Calculated properties

amorphous In-Ga-Zn oxide (In:Ga:Zn = 1:3:6), Ga atom (neighbours O at 1.83, 1.87 and 1.88 Å; nearest metal Ga at 2.90 Å; 4.12 Å from the defect) with the most spin in its sphere at an O vacancy holding one H (charge 0; as H on metal; the missing O was bonded to 1 Ga and 3 Zn; nearest metals Ga at 1.8 Å, Zn at 1.9 Å, Zn at 2.2 Å, Zn at 2.7 Å and Zn at 3.3 Å) / LAK on r2SCAN geometries (remark: a learned potential made the glass; this form is never the stable one in HSE06) / s-orbital spin population in the atom's PAW sphere: 0.132 electrons / p-orbital spin population in the atom's PAW sphere: 0.123 electrons / spin-up minus spin-down d occupation in the atom's PAW sphere: 0.006 electrons
slab model of the monoclinic HfO2 (001) surface (P21/c, free-standing, 8 cation layers), relaxed in-plane lattice parameters, as-cut surface areas, clean surfaces / r2SCAN+rVV10 (remark: not checked against measurements; the k-mesh can miss a band edge) / electron affinity (EA) based on the bulk conduction band edge, averaged over the top and bottom surfaces: 3.38 eV
gaseous MoCl2(PMe3)2⁺, cation of: dichlorobis(trimethylphosphine)molybdenum / ωB97M-V//ωB97X-D3(BJ) (remark: a ground state's spin is unsure) / spin multiplicity of the lowest electronic state: 4
gaseous AlF2I, 10 Pa diluted in 100 Pa N2 / unimolecular rate theory on ωB97M(2)//PBE0-D3(BJ) (remark: the same calculation in ωB97M-V missed its lab check on main-group rates) / log10 of an upper bound on the summed rates of all one-step unimolecular decomposition channels in s⁻¹ at 100 °C: -32.8 / log10 of an upper bound on the summed rates of all one-step unimolecular decomposition channels in s⁻¹ at 200 °C: -23.3 / log10 of an upper bound on the summed rates of all one-step unimolecular decomposition channels in s⁻¹ at 300 °C: -17.2 / log10 of an upper bound on the summed rates of all one-step unimolecular decomposition channels in s⁻¹ at 400 °C: -13.0
amorphous In-Zn oxide (In:Zn = 1:5), O atom (bonded to 1 In and 3 Zn; 3.54 Å from the defect) at an O vacancy holding one H (charge +1; as H on metal; the missing O was bonded to 4 Zn; nearest metals Zn at 2.0 Å, Zn at 2.1 Å, Zn at 2.2 Å, Zn at 2.6 Å and Zn at 3.6 Å) / r2SCAN (remark: such values missed their lab check; a learned potential made the glass; includes a lasting rearrangement of the glass) / NQCC C_Q for ¹⁷O: 3.60 MHz / asymmetry parameter η of the electric field gradient tensor: 0.22
aqueous cleavage of the Si-O bond of Si(CH=CH2)(OH)2-OSiH3 (a cluster model of a low-k film or a silane's monolayer) by water, neat H₂O, associative path, 3 added explicit H₂O / LC-ωPBE-D3(BJ)/SMD//B3LYP-D4 (remark: this method missed its lab check; the change with temperature is unreliable) / log10 of the reaction rate per bond in 1/s from the Eyring equation for pure water at 80 °C: -3.5 / log10 of the reaction rate per bond in 1/s from the Eyring equation for pure water at 160 °C: -2.3
NH2(a) → NH(a) + H(a) on the Rh(211) facet / r2SCAN+rVV10//rev-vdW-DF2 (remark: not checked against measurements; the slab's lower magnetic state isn't used) / reaction energy at infinite separation of the adsorbed species: 0.14 eV
perovskite SrZrO3 with 4 Ba for Sr in 8 formula units, one quasi-random cell, stress-free, space group Pmm2, pseudocubic axes a ≤ b ≤ c / LDA (remark: the same calculation in PBEsol on the r2SCAN+rVV10 structure missed its lab check; its symmetry isn't settled) / aa component of the electronic dielectric tensor: 4.78 / optical dielectric constant along the b axis: 4.78 / c-axis electronic dielectric constant: 4.87
amorphous 3:2:1 indium-gallium-zinc oxide, H atom (of a hydroxyl; nearest O at 0.976 and 1.97 Å; its O has Ga at 1.90 Å (which has 4 O), In at 2.21 Å (6 O)) at interstitial H (charge +1; as a hydroxyl; nearest metals Ga at 2.4 Å, Ga at 2.7 Å, In at 2.8 Å, Ga at 3.1 Å and Ga at 3.4 Å) / LAK on r2SCAN geometries (remark: such values missed their lab check, which had only other elements; a learned potential made the glass) / C_Q(²H): 0.261 MHz / asymmetry parameter η of the electric field gradient tensor: 0.10
ZnInGaO4 (indium gallium zinc oxide) [R3m], Si atom occupying a Zn lattice site (Si_Zn), ordered host, defect charge +2, defect density 1E20/cm³, carrier scattering of phonons omitted, direction-averaged / r2SCAN + T-matrix and Boltzmann transport (remark: this method missed its lab check on dopants that give free carriers; the defect's scattering is probably a little low; the real, disordered material conducts heat much less well) / lattice thermal conductivity at 300 K with a boundary scattering length of 20 nm: 4.66 W/m-K / lattice thermal conductivity at 300 K with a boundary scattering length of 100 nm: 7.45 W/m-K / lattice thermal conductivity at 300 K with a boundary scattering length of 1000 nm: 12.0 W/m-K
bare α-Al2O3(0001), C atom (bonded to 3 H and N; one of 4 alike) of intact adsorbed Zr(NEtMe)4, coverage 0.73 per nm² / HSE06 ΔSCF on r2SCAN+rVV10 geometries (remark: its lab check passed, but had no case like this) / C 1s XPS peak position on a binding-energy scale zeroed at the adsorbate-free surface's vacuum level and calibrated with one measured line: 290.52 eV
pair of neutral He and Cs atoms in vacuum, lowest state found, referenced to the free atoms / scalar-relativistic PBE0 (remark: not checked against measurements) / interaction energy at a separation of 0.8 Å: 70.85 eV / interaction energy at a separation of 0.9 Å: 47.63 eV / interaction energy at a separation of 1 Å: 33.17 eV / interaction energy at a separation of 1.1 Å: 23.77 eV / interaction energy at a separation of 1.2 Å: 17.35 eV / interaction energy at a separation of 1.3 Å: 12.76 eV
Ge (germanium) [Fd-3m], palladium interstitial at an intrinsic-type stacking fault with (111) fault plane, q = 0 / HSE06 on r2SCAN geometries (VASP) (remark: not checked against measurements; the reference site may not be converged) / ΔE_seg, most favourable site in the fault, negative values favouring segregation: -0.185 eV
tetragonal germanium dioxide, V_Ge, defects of charge -4 at 1×10²⁰ cm⁻³, 300 K, single-mode relaxation time approximation, no scattering by free electrons or holes / HSE06 (partly with r2SCAN force constants) + T-matrix and Boltzmann transport (remark: the same calculation in r2SCAN missed its lab check on dopants that give free carriers; the defect's scattering is probably a little low; the change in the bonds probably reaches beyond the atoms calculated; a lower structure may have been missed; this charge state may not be the stable one) / vibrational frequency below which modes carry 50% of the phonon heat flux: 3.1 THz / phonon mean free path at 50% cumulative thermal conductivity: 75 nm
amorphous TiO2 film surface with an areal OH density of 4.1/nm², reaction [C4H12NSi]* + Ru(tmm)(CO)3 → [C4H12NSi]Ru(tmm)(CO)2* + CO (Ru(tmm)(CO)3 = tricarbonyl(trimethylenemethane)ruthenium) at a full inhibitor layer of bis(dimethylamino)dimethylsilane (bound by SiMe2(NMe2)2 + H* → SiC4H12N* + C2H7N; 2.0 per nm²), less one molecule per cell,, lateral cell area 1.46 nm², under 10 Pa of gas / transition-state theory on ωB97M-V//r2SCAN+rVV10 (remark: not checked against measurements; an unconfirmed saddle; one patch of a glass that a learned potential made; with estimated vibrations) / log10 of the site-normalized net reaction rate in s⁻¹ at 150 °C, with competing channels neglected: -16.0 / log10 of the site-normalized net reaction rate in s⁻¹ at 250 °C, with competing channels neglected: -13.1 / log10 of the site-normalized net reaction rate in s⁻¹ at 350 °C, with competing channels neglected: -11.1
Rb-Ga compound RbGa7 [R-3m] / r2SCAN / unit-cell parameter a referred to hexagonal axes: 6.625 Å / c_hex: 28.379 Å
gaseous Ru(allyl)2, name: bis(allyl)ruthenium / ωB97M-V//ωB97X-D3(BJ) (remark: a ground state's spin is unsure) / weight of Ru-centered 4d orbitals in the vertical-ionization hole orbital: 87 % / weight of C-centered 2p orbitals in the vertical-ionization hole orbital: 7 % / RMS radius of the orbital vacated by vertical ionization: 1.3 Å
amorphous Si3N4 with 4.3 NH2 and 4.3 NH per nm², tricarbonyl(cycloheptatriene)molybdenum adsorbed on a full inhibitor layer of butanal (bound by butanal → C4H8O*; 0.9 per nm²), 1.16 nm² cell / transition-state theory on rev-vdW-DF2//r2SCAN+rVV10 (remark: not checked against measurements; one patch of a glass that a learned potential made; the slab has a lower form; with estimated vibrations) / Arrhenius activation energy of molecular desorption at 250 °C: 0.70 eV / common logarithm of k_des in s⁻¹ for the molecularly adsorbed species leaving intact at 150 °C: 9.5 / common logarithm of k_des in s⁻¹ for the molecularly adsorbed species leaving intact at 250 °C: 11.2 / common logarithm of k_des in s⁻¹ for the molecularly adsorbed species leaving intact at 350 °C: 12.2
the reaction CH3N(C)CH2CH2NCH3* → CH3N(C)CH2CH2NCH2* + H* on Al/Ni-terminated NiAl(110) / rev-vdW-DF2 (remark: not checked against measurements) / reaction energy at infinite separation of the adsorbed species: 0.03 eV
gas-phase reaction e + SiF3(OSiH3) → SiH3O⁺ + SiF3⁻ + e (ion-pair formation, rearranged cation) / CCSD(T)//ωB97X-D3(BJ) (remark: not checked against measurements) / 0 K thermochemical threshold energy: 10.06 eV
bare Ru(0001), dicarbonyl(cyclopentadienyl)(ethyl)ruthenium adsorbed on a full inhibitor layer of aniline (bound by aniline → C6H6N* + ½ H2; 1.9 per nm²), 1.57 nm² cell, gas at 10 Pa / transition-state theory on r2SCAN+rVV10 (remark: not checked against measurements; with estimated vibrations) / log10(θ) at adsorption-desorption equilibrium for the intact molecule, 250 °C, reactions ignored: 0.0
the gas-phase ion-pair formation e⁻ + SiH(NMe2) → SiH⁺ + NMe2⁻ + e⁻ / PBE0-D3(BJ)//ωB97X-D3(BJ) (remark: not checked against measurements) / 0 K thermochemical threshold energy: 11.62 eV
pair of neutral Co and Cs atoms in vacuum, spin treatment: unrestricted, state: lowest found / scalar-relativistic PBE0 (remark: unlike r2SCAN's) / number of spin-up minus spin-down electrons with the atoms 0.4 Å apart: 2 / number of spin-up minus spin-down electrons with the atoms 0.5 Å apart: 2
Sn at the Cu(111)/TaN(0001) coincidence interface with Ta-terminated WC-type TaN, most stable site, solute coverage 1 atom per 0.66 nm², 4:3 coincidence cell, 30° rotation, TaN strained -0.6% and -0.6% / r2SCAN (remark: an idealized interface, with no sites tried inside the TaN) / r_min(Sn–Cu) measured from the solute: 2.48 Å / r_min(Sn–Ta) measured from the solute: 2.91 Å / net Bader charge of the Sn solute: 0.03 e / V_Voronoi of the Sn solute: 13.5 Å^3